With r2SCAN, we obtain for an O vacancy with added Cl near the interface of amorphous ZrO2 on amorphous Al2O3 (0.1 Å into the amorphous Al2O3 from interface 1) (remark: one site in one model; shallow levels aren't counted) an equilibrium trap charge state with EF at Ev of a-ZrO₂ of 1 e and a thermodynamically stable charge state for EF at the a-ZrO₂ CBM of 0.00 e.

Calculations on ZnEt2 adsorbed on hydroxylated monoclinic ZrO2(001), with 7.5 bridging OH per nm² (coverage 0.93 per nm², intact) with rev-vdW-DF2//r2SCAN+rVV10 (remark: not checked against measurements) yield an Ead (negative values indicate attraction to the surface) of -0.80 eV.